Formula	Space group	Method	Result
La₆RhTe₂	P-62m	r2SCAN+rVV10	net moment 0.07 μB per atom
CaRhF6	C2/m	DFT-r2SCAN	volume 16.1 Å³ per atom